| formula | case | theory | remark | ΔE‡ measured from the separated reactants [eV] | energy barrier for the back reaction from the adsorbed product complex [eV] |
|---|---|---|---|---|---|
| α-cristobalite SiO2(101) with 4.9 NH2 per nm² | etch step (*O)SiF3 + HF(g) + HF(g) → *OH + HF(g) + SiF4(g) (HF breaking the last Si-O back bond, with a second HF as the proton's relay; once the site has reacted with 2 HF), 1.63 nm² cell | r2SCAN+rVV10 | this method missed its lab check on barriers; a higher saddle may lie on the way; a lower path may exist; the surface is metastable, as it has a lower form | 0.11 | 1.17 |